With HSE06 hybrid DFT, we obtain for Li2ZrN2 (lithium zirconium nitride) (space group P-3m1, No. 164) a calculated band gap of 2.75 eV.

With DFT (PBE), we obtain for La1 Sn1 Zn1 (space group P63/mmc, No. 194) a calculated band gap of 0.00 eV.

With r²SCAN0, we obtain for Cs1 F6 Rb1 Te1 (space group P3, No. 143) a calculated band gap of 7.46 eV.

Calculations on ordered Cs0.5Li1.5Te (space group P-3m1, No. 164) with G0W0 with spin-orbit coupling yield a calculated band gap of 3.80 eV.

With HSEsol, we obtain for ordered Mg0.75Cd0.25S (space group Pm, No. 6) a calculated band gap of 3.63 eV.

With r²SCAN+rVV10, we obtain for As2 Se2 Te1 (space group Cm, No. 8) a calculated band gap of 0.63 eV. When As2 Se2 Te1 (amorphous) is measured, the optical gap is 1.0 eV (298 K, glass; edge at 15% transmission, 0.178 cm thick (absorption about 8 cm-1), optical transmission).

Calculations on Y2O3 (yttrium oxide) (space group R-3c, No. 167) with DD-r²SCANH with spin-orbit coupling yield a calculated band gap of 7.17 eV. When Y2O3 (Ia-3) is measured, the band gap is 5.6 eV (approximate).

Calculations on K2NiCl6 (space group R-3m) with r²SCAN+rVV10 yield a calculated band gap of 0.70 eV.